{"formula": "monoclinic InGaAl₂O₆ (indium gallium aluminum oxide)", "sg": "Cm", "case": "+1.5% biaxial strain parallel to (010), zero out-of-plane strain", "xc": "GGA-PBEsol", "CBM effective mass [m_e]": 0.29}
{"formula": "orthorhombic Ba₂SrTi₃O₉ (barium strontium titanium oxide)", "sg": "Cmmm", "xc": "GGA-PBEsol", "CBM effective mass [m_e]": 0.56}
{"formula": "cubic CaCo₂Se₄ (calcium cobalt selenide)", "sg": "Fd3̄m", "xc": "r²SCAN", "CBM effective mass [m_e]": 0.47}
{"formula": "monoclinic SrZrO₃ (SZO)", "sg": "Cm", "xc": "vdW-DF2", "CBM effective mass [m_e]": 1.47}
{"formula": "monoclinic ZrSnO₄ (zirconium tin oxide)", "sg": "C2", "case": "+1.5% equibiaxial strain in (001)", "xc": "LDA", "CBM effective mass [m_e]": 0.73}
{"formula": "rhombohedral AlGaScInSe₆", "sg": "R3", "xc": "SCAN", "remark": "doubtful", "CBM effective mass [m_e]": 0.17}
{"formula": "trigonal Ge₂As₂Te₅", "sg": "P3̄m1", "case": "under uniaxial strain of +2% in the [112̄0] direction", "xc": "rev-vdW-DF2", "remark": "doubtful: the gap is so narrow that the bands may be inverted", "CBM effective mass [m_e]": 0.07}
{"formula": "orthorhombic Sc₂AlN₃ (scandium aluminum nitride)", "sg": "Immm", "case": "-1.5% equibiaxial strain in (001)", "xc": "r²SCAN", "CBM effective mass [m_e]": 0.34}
{"formula": "tetragonal PbSrZr₂O₆ (lead strontium zirconium oxide)", "sg": "P4mm", "xc": "GGA-PBE", "CBM effective mass [m_e]": 0.52}
{"formula": "PbHfO3", "sg": "Pm-3m", "case": "on the lattice of PbTiO3", "xc": "GGA-PBE", "CBM effective mass [m_e]": 0.25}
{"formula": "zinc-blende aluminum arsenide", "sg": "F4̄3m", "case": "under uniaxial strain of +2.4% in the [001] direction", "xc": "PBE+D3(BJ)", "CBM effective mass [m_e]": 0.44, "observed": "unstrained AlAs (zinc blende, F-43m): electron mass = 0.71 m_e (density-of-states)"}
{"formula": "trigonal Mg₅ZnO₆ (magnesium zinc oxide)", "sg": "P31m", "case": "shear strain of +2.25% between the [112̄0] and [0001] directions", "xc": "GGA-PBEsol", "CBM effective mass [m_e]": 0.31}
{"formula": "monoclinic SnGeO₃", "sg": "C2/m", "case": "+1.5% biaxial strain parallel to (001), zero out-of-plane strain", "xc": "r2SCAN+rVV10", "CBM effective mass [m_e]": 0.36}
{"formula": "GaIn₃Se₃S", "case": "sheet", "xc": "r²SCAN", "CBM effective mass [m_e]": 0.23}
{"formula": "monoclinic YScAlN₃ (yttrium scandium aluminum nitride)", "sg": "Cm", "xc": "GGA-PBEsol", "CBM effective mass [m_e]": 0.22}
{"formula": "CaZnO2", "sg": "Cm", "xc": "BLYP", "CBM effective mass [m_e]": 0.33}